| Formula | Space group | System | Functional | Ionization potential [eV] |
|---|---|---|---|---|
| cobalt phosphosulphide (010) surface | P21/c | 10.7 Å thick film | DFT (PBEsol) | 5.02 |
| Cu2SiS2Se | Imm2 | (010) surface, 5.5 Å film | vdW-DF-cx | 4.81 |
| Al2BAs3 (100) surface | Imm2 | 11.2 Å thick film | MS-B86bl | 5.21 |
| Bi2S2Se | R-3m | sheet, 1 layer | r2SCAN+D3(BJ) | 6.62 |
| TeSe2 | - | S substituting for Se in a sheet, 1 in 24 | DFT-LDA | 5.86 |
| CrCs2F6 (110) surface | Fm-3m | 6.3 Å thick film | HSE06 hybrid DFT | 8.33 |
| stannite HgCu2SiTe4 (100) surface | - | 12.2 Å thick film | DFT (PBEsol) | 4.75 |
| BaZnP | C2/m | (110) surface, 11.7 Å film | r2SCAN+SOC | 2.67 |
| LaRbSe2 (11-20) surface | R-3m | 17.6 Å thick film | WC | 4.28 |
| ULi4O5 (110) surface | I4/m | 4.7 Å thick film | r2SCAN meta-GGA | 5.45 |
| KAcSeTe | R3m | (11-20) surface, 4.6 Å film | SG4 | 4.69 |
| ScGa2N3 | Cmc21 | (010) surface, 8.6 Å film | r2SCAN+D3(BJ)-ATM+SOC | 5.60 |
| ScLiI4 | C2/m | free-standing 2D crystal, 1-layer slab | rVV10 | 6.18 |
| Zn2OS | I-42d | (110) surface, 3.5 Å film | HSE12 | 7.39 |
| Bi2MgF12 | P-1 | free-standing 2D crystal, N = 2 layers | rVV10 | 10.58 |
| ordered PbSe0.5Te0.5 (001) surface | P4/nmm | 12.6 Å thick film | HSE12 | 4.79 |